chromium molybdenum telluride (Cr₂Mo₂Te₅) [C2/m, No. 12] by r2SCAN+rVV10 (remark: the magnetic order is undecided) => net magnetic moment μ 0.00 μB per atom
Ba3LaCuAs4 [Pmn21], no spin by r²SCAN => ΔE_f -1.20 eV atom⁻¹
SnSe [R-3m] by r2SCAN+rVV10 => ρ_calc 5.71 g cm⁻³, cohesive energy of the solid 3.50 eV atom⁻¹; vs measured: SnSe (Pnma): cohesive energy 619 kJ/mol (heats of formation); SnSe (orthorhombic distorted rock salt, Pnma): density 6.18 g/cm³ (300 K)
cesium lead oxide (Cs₂Pb₂O₃) [I2₁3, No. 199] by r2SCAN+rVV10 => ΔE_f -1.43 eV atom⁻¹
nickel aluminum oxide (NiAl₂O₄) [R-3m, No. 166] by r2SCAN+U+rVV10 => ρ_calc 3.93 g cm⁻³, formation energy ΔE_cp relative to the most competing phases 195 meV atom⁻¹; vs measured: NiAl2O4 (cubic, Fd-3m): density 4.45 g/cm³ (theoretical density)
Fe4C [Cmmm] by r²SCAN => magnetic anisotropy field μ₀H_K calculated self-consistently with r²SCAN 0.5 T, self-consistent magnetic hardness factor κ at the r2SCAN level 0.32, upper bound on (BH)_max from self-consistent r2SCAN 613 kJ/m³, magnetisation μ_0M computed with the r²SCAN functional 2.15 T
nickel iridium oxide (Ni₂IrO₅) [P-1, No. 2] by HSE => net magnetic moment μ 0.00 μB per atom
intermetallic MnAl₂ [C2/c, No. 15] by r²SCAN => shear modulus 72 GPa, Young's modulus E 173 GPa